Computed values

## [In(H3SiO4)(OH)(H2O)4]⁺(aq), octahedral, singlet, ligand bound by 1 O, protonated at O ×3; ligand, in any protonation state: silicate
B3LYP-D4/C-PCM with no outer waters results
length of the indium–oxygen bond to the ligand: 2.083 angstrom
bond length R(In–OH): 2.049 angstrom
shortest In–OH2 bond length: 2.273 angstrom
largest In–O_w bond distance: 2.296 angstrom